Computed values

formula & space group & case & theory & remark & result \\
\hline
cubic gallium arsenide & - & As antisite on the Ga site next to a H interstitial defect, total magnetic moment 0 μB for q = +1 and 1 μB for q = 0, metastable configuration at q = +1 & HISS & one charge is never the lowest (negative U); such values missed their lab check & relaxation energy in charge state +1, from the equilibrium geometry of charge state 0 0.14 eV; Huang–Rhys factor S for relaxation in charge state +1 from the geometry of charge state 0 6.7; effective phonon frequency ħΩ for charge state +1 in the +1/0 configuration coordinate diagram 21 meV; relaxation energy in charge state 0, from the equilibrium geometry of charge state +1 0.15 eV; Huang–Rhys factor S for relaxation in charge state 0 from the geometry of charge state +1 7.0; effective phonon frequency ħΩ for charge state 0 in the +1/0 configuration coordinate diagram 21 meV \\
the reaction AlH3(N(CH3)3)* → AlH3* + N(CH3)3* on Ru(0001) precovered with 1.3 hfac per nm² & - & 1.59 nm² cell, hfac: hexafluoroacetylacetonate & optB88-vdW//rev-vdW-DF2 & the same calculation in rev-vdW-DF2 missed its lab check on clean surfaces' barriers & transition-state energy referenced to the vapour-phase reactant -2.66 eV \\
amorphous Ga-Zn oxide (Ga:Zn = 2:1) & - & Ga atom (bonded to 5 O at 1.86 to 2.15 Å), defect-free, quenched sample 5 & DFT-r2SCAN & such values missed their lab check; a learned potential made the glass & ⁷¹Ga quadrupole coupling C_Q (eQV_zz/h) -8.1 MHz; η_Q 0.68 \\
HF-induced Si–O bond scission in Si(CH₃)(OH)₂–OSiH₃ (low-k OSG cluster model) in water & - & 2 added explicit waters, c(etchant) = 1 mol/L, along the associative path & LC-ωPBE-D3(BJ)/SMD//B3LYP-D4 & this method missed its lab check & Gibbs energy of activation at 25 °C taken as the largest increase from the reactants or any preceding minimum 73.4 kJ mol⁻¹; log10 of the Eyring rate constant per bond (s⁻¹) at 25 °C and 1 M etchant -0.1 \\
indium zinc oxide (amorphous, 1 In per 2 Zn) & - & O atom (neighbours Zn at 1.95 Å (which has 4 O), Zn at 2.03 Å (4 O), In at 2.06 Å (6 O), Zn at 2.26 Å (5 O)), defect-free, melt-quenched sample 7, broadened by 1 eV, energy scale aligned to the experimental peak of ZnO & r²SCAN with a full core hole & such values missed their lab check; a learned potential made the glass & O K-edge XANES onset energy at σ = 0.25 Mb 531.35 eV; normalized first moment of the O K-edge XAS spectrum over 528–548 eV 538.72 eV; O K-edge XAS peak position (1st of 3 peaks) 533.1 eV; E_peak (O K-edge XAS, 2nd of 3 peaks) 541.9 eV; O K-edge photoabsorption peak location (no. 3 of 3) 546.6 eV \\
Si_ad on the (110) face of Rh & - & Si at its most stable site, 1.6 atoms/nm² & RPBE on rescaled rev-vdW-DF2 geometries & the same calculation in rev-vdW-DF2 missed its lab check on pure metals & ΔE_ads(Si) with respect to solid Si, exothermic negative -1.79 eV \\
NiAl (nickel monoaluminide) & Pm3̄m & rearranged defect that started as C on the Al site & LAK + defect scattering theory & not checked against measurements; a host atom left its site as it relaxed & specific residual resistivity (dilute limit) 11.7 μΩ cm per at.% \\
sapphire (aluminum oxide) & - & Ge dopant on an Al site next to a La dopant on an Al site, charge +2, spin 1/2, about C1 symmetry, nucleus: O with 4 Al at 1.88 to 2.24 Å and 1 O at 2.09 Å, with the most spin & DFT-HSE06 & - & ¹⁷O principal hyperfine coupling constant (smallest in magnitude) 29.8 MHz; intermediate-magnitude principal value of the ¹⁷O hyperfine tensor 30.0 MHz; principal component of A(¹⁷O) with the largest absolute value -235 MHz; core-polarization contribution to the ¹⁷O isotropic hyperfine coupling constant 74.6 MHz \\
monoclinic hafnia & P2₁/c & F dopant on an O site next to a Sc dopant on a Hf site, charge -1, spin 1/2, on the O site with 3 Hf at a mean 2.08 Å, about C1 symmetry, nucleus: Hf with 7 O at 2.07 to 2.24 Å, 3.22 Å from the atom with the most spin & DFT-HSE06 & hardly checked against measurements for such a metal; the orbital term is left out, and may be large; the isotropic part lacks core polarization & smallest-magnitude principal value of the ¹⁷⁷Hf hyperfine tensor -7.15 MHz; ¹⁷⁷Hf A-tensor eigenvalue of intermediate magnitude -23.3 MHz; ¹⁷⁷Hf A-tensor eigenvalue of largest magnitude -25.2 MHz \\
SiH2(NHtBu)2 adsorbed on bare Ti(0001) & - & coverage 0.64 per nm², intact & r²SCAN+rVV10 & the slab's magnetism is unchecked; the slab's magnetism is probably much exaggerated; at best metastable, as a reacted form is lower in r2SCAN+rVV10; some Bader basins are ill defined & net charge of the adsorbed species by Bader partitioning -1.41 e \\
SiO₂(101) (α-cristobalite, 4.9 single silanols/nm²) & - & reaction Ta-O-H* + TiCl4 → Ta-O-TiCl3* + HCl (next cycle's ligand exchange; following O-H* + TaCl5 → O-TaCl4* + HCl and then O-TaCl4* + H2O → O-TaCl3(OH)* + HCl and then O-TaCl3(OH)* + H2O → O-TaCl2(OH)2* + HCl and then O-TaCl2(OH)2* + H2O → O-TaCl(OH)3* + HCl and then O-TaCl(OH)3* + H2O → O-Ta(OH)4* + HCl; the grafted Ta is bonded to one O and one OH of the surface), slab area 1.63 nm² per cell & r²SCAN+rVV10 & not checked against measurements & reactant adsorption energy (negative if bound) -1.44 eV; net energy change from isolated reactants to isolated products -0.72 eV; energy change on going from infinitely separated reactants to surface-bound products, before any desorb -0.77 eV; energy cost of releasing the product molecule from the surface into the gas phase 0.04 eV \\
4H-silicon carbide & - & Cl dopant on a C site next to a Si antisite on the C site, 4H polytype, charge +2, spin 1/2, on the hexagonal site of C and the quasi-cubic site of C, about Cs symmetry, nucleus: C with 4 Si at 1.84 to 1.88 Å, 1.84 Å from the atom with the most spin, mean of 2 alike & DD-PBE0 on HSE06 geometries & - & A_iso(¹³C) 22.8 MHz; b(¹³C) (where A∥ = a + 2b) 1.86 MHz; spin density integrated over the atom's Voronoi cell 0.026 electrons \\
monoclinic ZrO2 & P21/c & Mg on Zr's site next to a vacancy of O, charge +1, spin 1/2, on the O site with 3 Zr at a mean 2.09 Å, about C1 symmetry, nucleus: Zr with 7 O at 2.05 to 2.31 Å, 2.31 Å from the atom with the most spin & r²SCAN on HSE06 geometries & this charge is never the stable one & quadrupole interaction constant eQV_zz/h for zirconium-91 -31.2 MHz; spin density integrated over the atom's Voronoi cell -0.011 electrons \\
Ti_3 cluster on clean NiSi(010), Miller index in the Pnma setting (b = shortest axis) & - & putative ground state, reactive adsorption included & RPBE & the same calculation in r2SCAN+rVV10 missed its lab check; may include a change of the surface itself; it reacts with the surface, and a lower structure may well be missing; the thin slab distorts; the surface is metastable, as it has a lower form & binding energy per atom relative to isolated adatoms (positive = bound) 0.21 eV \\
amorphous Ga2O3 & - & one N2 molecule, at one cell's lowest site, centred 2.36 Å from the nearest atom of the undisturbed glass, closest contact N to O 2.37 Å, at rest & r²SCAN+rVV10 & a learned potential made the glass & total Bader charge of the molecule -0.10 e; guest molecule bond length 1.113 Å; max. glass-atom displacement 0.43 Å; glass-network distortion energy ΔE_dist 0.34 eV \\
Ir(111)-(2×2) with 0.25 ML of O in fcc sites & - & C atom (bonded to O and 3 C) of intact adsorbed tBuOH, surface coverage 0.98 nm⁻² & PBEsol ΔSCF on r²SCAN+rVV10 geometries & its lab check passed, but had no case like this & C 1s BE (vs. E_F, one-point calibration to experiment) 286.30 eV \\